Compound, Space group, Case, Theory, Remark, Result, measured
PbH2, Pnma, -, GGA-PBEsol, -, calculated band gap 0.78 eV, -
Sr3Ti2SnO9, P4/mmm, -, HSE, -, calculated band gap 3.28 eV, -
CuSbF4, R-3m, -, r²SCAN, doubtful, hole mass (harmonic mean over directions) 6.538 m_e, -
Ce3HfO8, P4/mmm, -, GGA-PBE, -, calculated smallest direct gap 1.957 eV, -
Pb2HfTaO6, P4/mmm, -, MACE-MPA-0 (machine-learned potential), -, lowest optical phonon at the zone centre (negative if imaginary) -64.28 cm⁻¹, -
Hf3Zr3CN5, Cm, +3% [100] uniaxial strain, GGA-PBE, -, lattice constant a 12.63 Å; lattice constant b 3.177 Å; lattice constant c 7.714 Å; density 10.06 g/cm³; mean distance to the nearest neighbour 2.268 Å; shortest distance from N to its first shell of neighbours 2.262 Å, -
B4 MgO, -, -, GLLB-SC, -, calculated smallest direct gap 6.931 eV, "MgO (magnesia, Fm-3m): band gap = 7.8 eV"
InGaPSb, R3m, -0.8% uniaxial strain along [0001], PBE+D3(BJ), -, calculated band gap 0.00 eV, -